[HSE06] PdSBr [No. 12]: calculated bandgap = 1.42 eV
[r²SCAN] C14 TaCo2 [P63/mmc]: calculated bandgap = 0.00 eV
[GW (G₀W₀@r²SCAN)] ScZn3AlO6 [No. 160], at a pressure of 1.5 GPa: calculated bandgap = 4.18 eV
[TM] Ti3AlC2 MAX phase, ε_biax = -3% in the (11-20) plane, all other strains zero: calculated bandgap = 0.00 eV; vs experiment: unstrained Ti3AlC2 (MAX phase, P63/mmc): band gap 0 eV (a metal, no gap)
[HSE06] Cu6TaVTe8 [No. 115]: calculated bandgap = 1.51 eV
[PBEsol+DMFT] CrPt5 [No. 123], ε_biax = +1% in the (001) plane, all other strains zero: calculated bandgap = 0.00 eV
[HSE06] Sb3Ga2N5 [No. 119]: calculated bandgap = 0.00 eV
[LDA] YZnGa [P63/mmc]: calculated bandgap = 0.00 eV